Computed values

Within CCSD(T)//ωB97X-D3(BJ), the gas-phase dissociative ionization e⁻ + SbH2(NHtBu) → SbH(NHtBu)⁺ + H + 2 e⁻ (remark: not checked against measurements) is found to have a thermodynamic threshold (T = 0 K) of 9.30 eV.
Within r2SCAN-D4//ωB97X-D3(BJ), the formation of [GaCl2]⁻ together with rearranged [NiPr2]⁺ by electron impact on GaCl2(NiPr2)(g) (remark: not checked against measurements) is found to have a thermodynamic threshold (T = 0 K) of 4.68 eV.
Within PBE0-D3(BJ)//ωB97X-D3(BJ), the gas-phase ion-pair formation e⁻ + MoO2H(iPr-amd) → MoO2(iPr-amd)⁺ + H⁻ + e⁻ (iPr-amd: N,N'-diisopropylacetamidinato) (remark: not checked against measurements) is found to have a thermodynamic threshold (T = 0 K) of 8.77 eV.
the gas-phase dissociative ionization e⁻ + Co(CO)2(NO)(PH3) → Co(CO)2(PH3) + NO⁺ + 2 e⁻ was studied in CCSD(T)//ωB97X-D3(BJ) (remark: not checked against measurements; some of this molecule's thresholds have a large triples correction; spin-contaminated), where its thermodynamic threshold (T = 0 K) equals 11.56 eV.
the gas-phase dissociative ionization e⁻ + Si(NMe2)3 → Si(NMe2)2 + NMe2⁺ (rearranged) + 2 e⁻ was studied in B2GP-PLYP-D3(BJ)//ωB97X-D3(BJ) (remark: not checked against measurements), where its thermodynamic threshold (T = 0 K) equals 7.76 eV.
the gas-phase dissociative ionization e⁻ + Mo(CO)5(py) → Mo(CO)4(py) + CO⁺ + 2 e⁻ (py: pyridine) was studied in r2SCAN-D4//ωB97X-D3(BJ) (remark: not checked against measurements), where its thermodynamic threshold (T = 0 K) equals 15.50 eV.
the gas-phase dissociative ionization e⁻ + Cu(acac)(C2Me2) → Cu(acac) + MeC≡CMe⁺ + 2 e⁻ (C2Me2: 2-butyne, acac: acetylacetonato) was studied in r2SCAN-D4//ωB97X-D3(BJ) (remark: not checked against measurements), where its thermodynamic threshold (T = 0 K) equals 11.02 eV.
Within CCSD(T)//ωB97X-D3(BJ), the gas-phase dissociative ionization e⁻ + LaCl2(OEt) → LaCl2⁺ + OEt + 2 e⁻ (remark: not checked against measurements; a structure keeps a stray imaginary mode) is found to have a thermodynamic threshold (T = 0 K) of 11.02 eV.